Calculated properties

According to ωB97M-V//ωB97X-D3(BJ), gaseous Ru(SiH3)Cp has a ground-state spin multiplicity of 1.
At the rev-vdW-DF2//r²SCAN+rVV10 level, the reaction O-[C4H12NSi]* + HfCpCl3 → O-Hf(C5H5)Cl2* + [C4H12NSi]Cl (HfCpCl3 = trichloro(cyclopentadienyl)hafnium) at a full inhibitor layer of bis(dimethylamino)dimethylsilane (bound by SiMe2(NMe2)2 + H* → SiC4H12N* + C2H7N; 1.7 per nm²) on amorphous HfO2 with 6.7 OH/nm² (1.19 nm² surface unit cell) (remark: not checked against measurements; one patch of a glass that a learned potential made) shows a reaction energy (from the separated reactants to the adsorbed products) of 0.45 eV and a reaction energy (from the separated reactants to the separated products) of 0.33 eV.
According to DFT-r2SCAN, polar orthorhombic (Pca21) ZrO2 with Sc on 3.12% of the cation sites and F on 1.56% of the anion sites (stress-free, one quasi-random Zr31ScO63F cell) (remark: not checked against measurements) has a lattice constant a of 5.284 Å, a lattice constant b of 5.070 Å and a lattice constant c of 5.099 Å.
According to PW6B95-D3(BJ)//ωB97X-D3(BJ), the gas-phase oxidative addition Ru(dmbd)(CO)2 + NH3 → RuH(dmbd)(NH2)(CO)2 (dmbd: 2,3-dimethylbutadiene) (remark: the same calculation in ωB97M-V missed its lab check on activation energies) has an activation enthalpy at 298 K (from separated reactants, singlet path) of 86.5 kJ/mol.
At the DFT-r2SCAN level, a Cr substitutional on Si in β-SiC (lowest-energy configuration for each charge state) (remark: not checked against measurements) shows a relaxation volume (charge +1, Fermi level at the valence band top) of 1.3 Å³, a relaxation volume (charge +1, Fermi level at the conduction band bottom) of 0.9 Å³, a slope of the formation energy with tensile biaxial strain in the (001) plane (charge +1, Fermi level at the valence band top, minimum over orientations) of -31 meV/%, a slope of the formation energy with tensile biaxial strain in the (001) plane (charge +1, Fermi level at the valence band top, maximum over orientations) of -12 meV/%, a slope of the formation energy with tensile strain under uniaxial stress along [110] (charge +1, Fermi level at the valence band top, minimum over orientations) of -17 meV/% and a slope of the formation energy with tensile strain under uniaxial stress along [110] (charge +1, Fermi level at the valence band top, maximum over orientations) of -6 meV/%.
According to PBEsol ΔSCF on r²SCAN+rVV10 geometries, a surface Ge atom (bonded to 3 Ge, and to S of the adsorbate; 0.6 Å below the adsorbate-free surface's top heavy atom) beside intact adsorbed EtSH on bare Ge(100), with buckled dimers (p(2×2)) (coverage 0.78 per nm²) (remark: its lab check passed, but had no case like this; a 3p hole stands in for the 3d one) has a core-level Ge 3d5/2 binding energy (from the vacuum level of the adsorbate-free surface, calibrated to one measured line) of 34.10 eV and a core-level Ge 3d5/2 binding-energy shift (relative to the substrate's own line) of 0.28 eV.
According to DFT (LDA), wurtzite-structure Al0.67Sc0.33N with 16.7% of its cation sites occupied by Ga ((0001) film, -2% epitaxial strain, one Al24Sc16Ga8N48 SQS supercell) (remark: not checked against measurements) has a lattice constant a of 3.184 Å and a lattice constant c of 5.110 Å.
According to r²SCAN+rVV10, Si(nPr)(OMe)3 adsorbed on bare α-MoO3(010) (molecular adsorption, coverage 0.77 nm⁻²) (remark: at best metastable, as a reacted form is lower in r2SCAN+rVV10) has a shortest nonbonded distance from adsorbate H to surface O of 2.41 Å, a largest change in Si-O bond length on adsorption of 0.015 Å and a largest change in C-O bond length on adsorption of 0.010 Å.
According to HSE06 on r²SCAN geometries, an O atom (bonded to 1 In, 1 Ga and 1 Zn; 3.55 Å from the defect) at an O vacancy (charge 0; the missing O was bonded to 1 In, 1 Ga and 1 Zn; nearest metals Ga at 1.5 Å, Zn at 1.7 Å, In at 2.3 Å, Zn at 3.0 Å and Zn at 3.2 Å) in a-InGaZnO4 at a low density of 5.24 g/cm³ (remark: such values missed their lab check; a learned potential made the glass; the structure isn't a minimum in HSE06) has a quadrupole coupling C_Q of ¹⁷O of -4.07 MHz.
According to DFT-r2SCAN, a vacancy of Si in α-quartz SiO2 (P3221) (net spin 1 μB at charge -1 and 0 μB at charge -2, in a metastable form at charge -1) (remark: one charge is never the lowest (negative U)) has a mass-weighted displacement ΔQ between the charge states (-1/-2) of 2.31 amu^½ Å and a largest displacement of an atom between the charge states (-1/-2) of 0.24 Å.
According to ωB97X-D3(BJ), gaseous Sr(OH)2 (name: dihydroxostrontium) has a Sr-O distance (center to ligand) of 2.177 Å and a O-Sr-O angle of 145 degrees.
At the r²SCAN on r²SCAN+rVV10 geometries level, the 180° domain wall on (10-10) in wurtzite Al0.667Mg0.167Hf0.167N (the zigzag inversion boundary IDB*, one random arrangement of 216 sites) (remark: not checked against measurements) shows a wall energy of 172 mJ/m² and a mean barrier for the wall to move one step, held flat of 314 mJ/m².
According to ωB97M-V/SMD//B3LYP-D4, the first transition state in the aqueous oxidation of the Si-Ge bond of Si(SiH3)2(OH)-GeH3 (a cluster model of SiGe) by H2O2 (3 further explicit waters, etchant at 1 mol/L, multistep oxidation; at this point: Si-O forms and H transfer) has a Si-Ge Wiberg bond order (bond to the leaving group) of 0.77, an intrinsic atomic orbital charge on the central Si of 0.68 e, an intrinsic atomic orbital charge on the leaving Ge of 0.02 e and a Si-O Wiberg bond order (forming bond) of 0.32.
According to ωB97M-V//ωB97X-D3(BJ), the gas-phase ion-pair formation e⁻ + EtCOOH → CH3CH2CO2⁺ (rearranged) + H⁻ + e⁻ (parent molecule: propionic acid) (remark: not checked against measurements) has a thermochemical threshold energy at 0 K of 10.85 eV.
According to HSE06 on r²SCAN+rVV10 geometries, a 5-layer stack of BN in Ab Bc Ab Bc Cb stacking (atomic planes listed from the bottom, A/B/C for anions and a/b/c for cations) (remark: not checked against measurements) has a valence band maximum relative to the vacuum above (at K) of -6.509 eV, a share of the valence band maximum on layer 1 from the bottom of 97 %, a share of the valence band maximum on layer 2 from the bottom of 0.00 %, a share of the valence band maximum on layer 3 from the bottom of 3 %, a share of the valence band maximum on layer 4 from the bottom of 0.00 % and a share of the valence band maximum on layer 5 from the bottom of 0.00 %.
At the DFT-r2SCAN level, a suspended 0.61 nm diameter [001]-oriented nanowire of Al3Ti (I4/mmm, no. 139) (D022 structure, 16 atoms per repeat, as Al12Ti4) (remark: partly reconstructed from the ideal cut; magnetic here, unlike the bulk, perhaps spuriously) shows a density of states at the Fermi level of 0.178 states/(eV atom).